Computed values

monoclinic In3SbSe6 (P2_1/m, #11); r2SCAN+rVV10; volume 26 Å³/atom
Y3Fe2Al3O12 garnet; r2SCAN+U; volume 11 Å³/atom
GdP7 (P21/c); r2SCAN meta-GGA; volume 19 Å³/atom
triclinic Cs2(O2)F6 (P1, #1); r2SCAN meta-GGA; volume 20 Å³/atom
triclinic CrSO4·5H2O (P-1, #2); r2SCAN+U+rVV10; volume 9 Å³/atom
tetragonal PuRh2Au (P4/mmm, #123); r2SCAN meta-GGA; volume 17 Å³/atom
monoclinic LiZn2Mn3O8 (C2/m, #12); r2SCAN+U; volume 10 Å³/atom
rhombohedral Ni2Cu6Au (R-3m, #166); r2SCAN meta-GGA; volume 12 Å³/atom
triclinic KSrCu2Cl6 (P-1, #2); r2SCAN+U+rVV10; volume 29 Å³/atom
monoclinic La3PtSi3 (C2/m, #12); r2SCAN meta-GGA; volume 24 Å³/atom
orthorhombic BaSr2PbO5 (Immm, #71); r2SCAN meta-GGA; volume 17 Å³/atom
rhombohedral Pd4Pt2Ag (R-3m, #166); r2SCAN meta-GGA; volume 15 Å³/atom
tetragonal YRh4Zn3 (P4/mmm, #123); r2SCAN meta-GGA; volume 15 Å³/atom
Hf2V3Fe (R-3m); r2SCAN meta-GGA; volume 16 Å³/atom
rhombohedral CuMoBr6 (R-3, #148); r2SCAN+U+rVV10; volume 25 Å³/atom
CaZnAs2 (P4/nmm); r2SCAN meta-GGA; volume 21 Å³/atom